Simulation summary

Q: What does RPBE//rev-vdW-DF2 give for the step CHCC* → CH* + C2* on the θ phase of CuAl2, (101) facet, Al/Cu-terminated (remark: not checked against measurements; the surface itself rearranges)?
A: The reaction energy with each species adsorbed separately is 1.16 eV.

Task: estimate the rev-vdW-DF2 result for the surface dissociation step H2(ad) → 2 H(ad) on iridium(111) with a pre-existing nitrogen coverage of 5.8 atoms per nm² (periodic surface cell of 1.03 square nanometres) (remark: not checked against measurements; a stray imaginary mode, so a lower structure may lie near).
Answer: reaction energy with each species adsorbed separately -0.85 eV

Task: estimate the optB88-vdW//rev-vdW-DF2 result for *CHNHC → *CHNC + *H on the Co/Si-terminated CoSi2(110) facet (remark: not checked against measurements).
Answer: reaction energy with each species adsorbed separately 0.35 eV

Q: What does optB88-vdW//rev-vdW-DF2 give for the reaction Hf(MeCp)2(CH3)* → Hf(MeCp)2* + CH3* on Si-terminated HfSi(210) (axes b < c < a) (remark: this method puts whole depositions too far uphill)?
A: The reaction energy with each species adsorbed separately is 0.76 eV.

Task: estimate the RPBE//r2SCAN+rVV10 result for the etch step (*Ge)GeF3 + H(g) → *Ge• + GeHF3(g) (H• breaking the last Ge-Ge back bond) on Ge(111) with every top Ge atom bearing a single H (in-plane supercell area: 1.25 nm2) (remark: not checked against measurements).
Answer: ΔE (separated reactants → separated products) -1.15 eV, reaction energy from the separated reactants to the adsorbed products, before desorption -1.02 eV and product desorption energy -0.14 eV

Q: What does rev-vdW-DF2 give for N(CH3)2_ads → CH3NCH2_ads + H_ads on aluminum-terminated Ni2Al3(10-11) (remark: not checked against measurements)?
A: The reaction energy with each species adsorbed separately is -0.18 eV.

Task: estimate the r2SCAN+rVV10 result for the reaction O-H* + O-SnMe(NMe2)2* → (O)2SnMe(NMe2)* + HNMe2 (later ligand exchange; following O-H* + SnMe(NMe2)3 → O-SnMe(NMe2)2* + HNMe2; the grafted Sn is bonded to one O of the surface) on OH-functionalized amorphous SiO2 (4.1 groups/nm²) (computational cell spanning 1.45 nm^2) (remark: not checked against measurements; one patch of a glass that a learned potential made).
Answer: energy of reaction including desorption of the gaseous product 0.61 eV, ΔE (reaction, separated products, best site found) 0.41 eV, energy of reaction to the adsorbed products, without desorption -0.48 eV and desorption energy of the gas-phase product 1.08 eV

Task: estimate the rev-vdW-DF2 result for CH3OH* → CH3O* + H* on Ru(0001) precovered with 11.8 O/nm² (periodic surface cell of 1.02 square nanometres) (remark: not checked against measurements).
Answer: reaction energy with each species adsorbed separately 0.40 eV

Q: What does rev-vdW-DF2//r2SCAN+rVV10 give for the etch step (*F)(*NH)AlF2 → the surface without it + AlF3(g) (AlF3 leaving; once the site has reacted with 3 HF) on unpassivated AlN(10-10) surface (lateral cell size: 0.93 nm²) (remark: not checked against measurements; it's only for a move to another site; the initial surface has a lower form)?
A: The reaction energy to the pre-desorption adsorbed state is -1.16 eV.

Q: What does r2SCAN+rVV10//rev-vdW-DF2 give for the reaction CH3CH2CH2CH2* → CH3CH2CH2CH* + H* on Rh(100) (remark: not checked against measurements)?
A: The reaction energy with each species adsorbed separately is -0.43 eV.

Task: estimate the optB88-vdW//rev-vdW-DF2 result for the reaction SiHCl3* → SiHCl2* + Cl* on Si-terminated PtSi(011) (axes b < a < c) precovered with 3.8 CH3 per nm² (periodic surface cell of 1.58 square nanometres) (remark: not checked against measurements).
Answer: reaction energy with each species adsorbed separately -1.36 eV

Task: estimate the RPBE//rev-vdW-DF2 result for the reaction Ni(cyclo[C(CHCH3)CHCHCHCH])(EtCp)* → Ni(EtCp)* + cyclo[C(CHCH3)CHCHCHCH]* on Al-terminated NiAl(100) (remark: this method puts whole depositions too far uphill; a bond is so stretched that an adsorbate may be little more than its pieces).
Answer: reaction energy with each species adsorbed separately -1.19 eV